## the reaction CH3N* → CH2N* + H* on Si/Ti-terminated Ti5Si3(0001)
harmonic transition-state theory on rev-vdW-DF2 results
remark: this method missed its lab check on barriers; the program warned about an electronic state
log10 of the forward rate constant in s⁻¹ (200 °C): 5.4
log10 of the forward rate constant in s⁻¹ (300 °C): 6.7
log10 of the forward rate constant in s⁻¹ (400 °C): 7.6
log10 of the backward rate constant in s⁻¹ (300 °C, per site at unit coverages): 0.2

## Sb-doped 2H-MoTe2 (P63/mmc) with 2.08% of Te sites substituted (5.4×10²⁰ cm⁻³), bulk layered host at its undoped r2SCAN+rVV10 lattice constants, regularly spaced neutral dopants, without spin-orbit effects
r2SCAN on r2SCAN+rVV10 geometries results
remark: the same calculation in HSE06 missed its lab check
optical effective mass (undoped host with as many holes in rigid bands): 1.25 m_e
unscreened plasma energy (undoped host with as many holes in rigid bands): 0.774 eV

## SiO2(101) (α-cristobalite, 4.9 single silanols/nm²), band of the bend of CH bonded to two C and Hf (the 4th highest in wavenumber of 5 such; 2 modes per cell) at the reacting site before the step O-Hf(C5H5)(OH)2* + H2O → O-Hf(OH)3* + CpH (earlier: HfCp(NMe2)3 binds at O-H and loses NMe2 as HNMe2, then H2O replaces the grafted group's NMe2 with OH, releasing HNMe2 (twice)), cell area 1.6 nm²
r2SCAN+rVV10 results
remark: such values missed their lab check in r2SCAN+rVV10
harmonic wavenumber (intensity-weighted mean): 915 cm-1
harmonic wavenumber with D in place of H: 743 cm-1

## the reaction HCOOH* → HCOO* + H* on Rh(211) precovered with 1.7 acac per nm², 1.78 nm² cell, acac: acetylacetonate
harmonic transition-state theory on rev-vdW-DF2 results
remark: this method missed its lab check on clean surfaces' barriers; any barrier to entering the layer is left out
log10 of the reaction probability per collision from the gas (300 °C, if the layer doesn't block it): 0.0

## cubic gallium arsenide [#216], Fe on Ga's site at the Ga core of the Lomer edge dislocation, Burgers vector 1/2⟨110⟩, line along ⟨110⟩, glide plane (001), core structure: 5/7 ring, one defect per 16.0 Å of line
HSE06 on r2SCAN geometries results
remark: the same calculation in r2SCAN missed its lab check in Si; may be much too strong, as the cell's other dislocations add to the shear; includes the potential of a charged line, which depends on the cell; the crystal between the cell's cores is strongly sheared
binding energy to the dislocation (positive if they attract, Fermi level 0.28 eV above the valence band): 0.24 eV

## reaction Ru(C6H6)(chd)* → Ru(chd)* + C6H6* on Al-terminated RuAl(100) precovered with 1.9 CH3CH(CH2)CH3 per nm², 1.61 nm² cell, chd: 1,3-cyclohexadiene
harmonic transition-state theory on rev-vdW-DF2 results
remark: this method missed its lab check on clean surfaces' barriers; only an estimate, as no saddle converged; may be too fast, as any rise to the separated fragments isn't counted
log10 of the forward rate constant in s⁻¹ (200 °C): -0.4
log10 of the forward rate constant in s⁻¹ (300 °C): 2.1
log10 of the forward rate constant in s⁻¹ (400 °C): 3.8
log10 of the reaction probability per collision from the gas (300 °C, if the layer doesn't block it): -9.2

## reaction Hf(NH3)CpCl2* → Hf(NH2)CpCl2* + H* on Hf/N-terminated HfN(100)
harmonic transition-state theory on r2SCAN+rVV10//rev-vdW-DF2 results
remark: the same calculation in rev-vdW-DF2 missed its lab check on barriers; the barrier may be too low, as DFT didn't follow the whole path
log10 of the forward rate constant in s⁻¹ (200 °C): 7.7
log10 of the forward rate constant in s⁻¹ (300 °C): 8.7
log10 of the forward rate constant in s⁻¹ (400 °C): 9.3
log10 of the backward rate constant in s⁻¹ (300 °C, per site at unit coverages): -10.8

## otherwise bare Si(001)-2×1, loss peak (mostly the Si-H stretch of SiH bonded to three Si) in the infrared difference spectrum (after less before, reacting groups only, field normal to the surface, 20 cm-1 line width) of the step H* + H* → H2(g) (at the two atoms of one dimer (Si-H and Si-H)), cell area 2.4 nm²
r2SCAN+rVV10 results
remark: not checked against measurements; the product may have lower forms
infrared intensity lost (per cell, as that of one line of the same height): 24 km/mol

## sapphire (alumina), La_Al-Ga_Al complex, charge -1, spin 1/2, about C1 symmetry, nucleus: O with 3 Al at 1.84 to 1.97 Å, 2.28 Å from the atom with the most spin
DD-PBE0 on HSE06 geometries results
remark: this charge is never the stable one
isotropic ¹⁷O hyperfine coupling a: -46.7 MHz
axial ¹⁷O hyperfine coupling b (A∥ = a + 2b): -5.08 MHz
quadrupole coupling eQVzz/h of ¹⁷O: 2.96 MHz
net spin on the atom (in its Voronoi cell): 0.036 electrons

## magnesium oxide, N_O-Al_Mg complex, energetically preferred configuration in each charge state
HSE results
remark: the pair may not be bound; the supercell may bias an open shell's anisotropy; not checked against measurements
lowest principal value of the elastic dipole (positive if it expands the crystal) (charge +2, Fermi level at the valence band top): 1.8 eV
middle principal value of the elastic dipole (positive if it expands the crystal) (charge +2, Fermi level at the valence band top): 3.4 eV
highest principal value of the elastic dipole (positive if it expands the crystal) (charge +2, Fermi level at the valence band top): 3.4 eV

## amorphous Ga-Zn oxide (Ga:Zn = 2:1), Ga atom (bonded to 4 O; 3.28 Å from the defect) at an O vacancy (charge +2; the missing O was bonded to 2 Ga and 1 Zn; nearest metals Zn at 2.4 Å, Ga at 2.5 Å, Ga at 2.8 Å, Ga at 2.9 Å and Zn at 3.3 Å)
LAK on r2SCAN geometries results
remark: such values missed their lab check; a learned potential made the glass; the sign means little, as η is near 1
quadrupole coupling C_Q of ⁷¹Ga: -15.3 MHz

## CO2 on O/Ru(10-15) at an O precoverage of 14.8 atoms/nm², surface cell area 1.35 nm²
optB88-vdW//rev-vdW-DF2 results
remark: the same calculation in rev-vdW-DF2 missed its lab check on clean surfaces; the search may have missed a lower arrangement of the layer; it binds differently on the clean surface
change in adsorption energy from the clean surface (positive if weaker): 0.83 eV